## amorphous Ga-Zn-O with Ga:Zn = 1:2, Zn atom (bonded to 4 O; 3.85 Å from the defect) at an O vacancy (charge +2; the missing O was bonded to 2 Ga and 2 Zn; nearest metals Zn at 2.1 Å, Ga at 2.2 Å, Ga at 2.5 Å, Zn at 2.6 Å and Zn at 3.1 Å)
HSE06 on r2SCAN geometries results
remark: such values missed their lab check; a learned potential made the glass; includes a lasting rearrangement of the glass
⁶⁷Zn quadrupolar coupling constant C_Q: 23.7 MHz

## amorphous Ga-Zn-O with Ga:Zn = 1:5, Zn atom (neighbours O at 1.94, 1.96 and 2.02 Å; H at 1.73 Å; nearest metal Zn at 2.89 Å; 1.73 Å from the defect) at an O vacancy holding two H (charge +2; as one H on metal and a hydroxyl; the missing O was bonded to 4 Zn; nearest metals Zn at 1.9 Å, Zn at 2.0 Å, Zn at 2.4 Å, Zn at 2.7 Å and Zn at 3.5 Å)
HSE06 on r2SCAN geometries results
remark: such values missed their lab check; a learned potential made the glass
⁶⁷Zn quadrupolar coupling constant C_Q: -11.5 MHz
EFG asymmetry parameter η: 0.57

## amorphous In-Zn-O with In:Zn = 1:2, Zn atom (bonded to 4 O; 2.48 Å from the defect) at interstitial H (charge -1; as a hydroxyl; nearest metals Zn at 2.2 Å, Zn at 2.4 Å, Zn at 2.5 Å, Zn at 2.5 Å and Zn at 2.6 Å)
DFT (r2SCAN) results
remark: such values missed their lab check; a learned potential made the glass; it may ionize in a larger cell; metals trap two of the electrons, and in HSE06 such forms are almost never as stable as charge +1; includes a lasting rearrangement of the glass
⁶⁷Zn quadrupolar coupling constant C_Q: -23.2 MHz
EFG asymmetry parameter η: 0.72

## a-In–Ga–Zn–O with cation ratio In:Ga:Zn = 1:1:4, Zn atom (bonded to 5 O; to 4 O without the defect; 3.89 Å from the defect) at interstitial H (charge -1; as a hydroxyl; nearest metals Zn at 2.5 Å, Zn at 2.5 Å, Zn at 2.5 Å, Zn at 2.8 Å and Ga at 3.2 Å)
LAK on r2SCAN geometries results
remark: such values missed their lab check; a learned potential made the glass; it may ionize in a larger cell; metals trap two of the electrons, and in HSE06 such forms are almost never as stable as charge +1
⁶⁷Zn quadrupolar coupling constant C_Q: -16.6 MHz

## a-In–Ga–Zn–O with cation ratio In:Ga:Zn = 1:3:6, Zn atom (bonded to 4 O; 3.19 Å from the defect) at interstitial H (charge -1; as H on metal; nearest metals Zn at 1.6 Å, Zn at 1.7 Å, Zn at 2.9 Å, Zn at 3.1 Å and Zn at 3.2 Å)
DFT (r2SCAN) results
remark: such values missed their lab check; a learned potential made the glass; usually not the lowest form at this charge; includes a lasting rearrangement of the glass; the sign means little, as η is near 1
⁶⁷Zn quadrupolar coupling constant C_Q: -17.4 MHz
EFG asymmetry parameter η: 0.91

## a-In–Ga–Zn–O with cation ratio In:Ga:Zn = 5:1:6, Zn atom (bonded to 4 O; 3.69 Å from the defect) at an O vacancy (charge 0; the missing O was bonded to 1 In and 3 Zn; nearest metals In at 1.8 Å, Zn at 1.9 Å, Zn at 2.1 Å, Zn at 2.7 Å and Zn at 3.7 Å)
LAK on r2SCAN geometries results
remark: such values missed their lab check; a learned potential made the glass
⁶⁷Zn quadrupolar coupling constant C_Q: -22.3 MHz

## amorphous In-Zn oxide (In:Zn = 1:3), Zn atom (bonded to 4 O; 3.93 Å from the defect) at an O vacancy holding one H (charge +1; as H on metal; the missing O was bonded to 4 Zn; nearest metals Zn at 1.9 Å, Zn at 2.0 Å, Zn at 2.0 Å, Zn at 3.0 Å and Zn at 3.5 Å)
LAK on r2SCAN geometries results
remark: such values missed their lab check; a learned potential made the glass; the sign means little, as η is near 1
⁶⁷Zn quadrupolar coupling constant C_Q: -22.3 MHz

## amorphous Ga-Zn oxide (Ga:Zn = 2:1), Zn atom (bonded to 4 O at 1.90 to 2.06 Å), defect-free, quenched sample 8
LAK on r2SCAN geometries results
remark: such values missed their lab check; a learned potential made the glass; the sign means little, as η is near 1
⁶⁷Zn quadrupolar coupling constant C_Q: -14.4 MHz

## amorphous Ga-Zn-O with Ga:Zn = 5:1, Zn atom (bonded to 5 O; to 4 O without the defect; 2.50 Å from the defect) at interstitial H (charge -1; as a hydroxyl; nearest metals Zn at 2.5 Å, Ga at 2.5 Å, Ga at 2.6 Å, Ga at 2.6 Å and Ga at 2.8 Å)
LAK on r2SCAN geometries results
remark: such values missed their lab check; a learned potential made the glass; metals trap two of the electrons
⁶⁷Zn quadrupolar coupling constant C_Q: 19.7 MHz

## a-In–Ga–Zn–O with cation ratio In:Ga:Zn = 1:1:2, Zn atom (bonded to 4 O at 1.96 to 2.07 Å), defect-free, quenched sample 8
r2SCAN with semicore states results
remark: such values missed their lab check; a learned potential made the glass
⁶⁷Zn quadrupolar coupling constant C_Q: 11.6 MHz

## a-In–Ga–Zn–O with cation ratio In:Ga:Zn = 2:1:2, Zn atom (neighbours O at 2.03, 2.03 and 2.05 Å; H at 1.54 Å; nearest metal Zn at 2.67 Å; 1.54 Å from the defect) at an O vacancy with one H 2.2 Å away (charge -1; as H on metal; the missing O was bonded to 1 In and 3 Zn; the metals nearest to the vacant site are Zn at 1.5 Å, In at 1.9 Å, Zn at 2.4 Å, Zn at 2.5 Å and Zn at 3.7 Å)
HSE06 on r2SCAN geometries results
remark: such values missed their lab check; a learned potential made the glass; metals trap two of the electrons, and in HSE06 such forms are almost never as stable as charge +1
⁶⁷Zn quadrupolar coupling constant C_Q: -33.3 MHz
EFG asymmetry parameter η: 0.72

## a-In–Ga–Zn–O with cation ratio In:Ga:Zn = 2:1:1, Zn atom (bonded to 4 O at 1.87 to 2.07 Å), defect-free, quenched sample 8
LAK on r2SCAN geometries results
remark: such values missed their lab check; a learned potential made the glass
⁶⁷Zn quadrupolar coupling constant C_Q: -30.4 MHz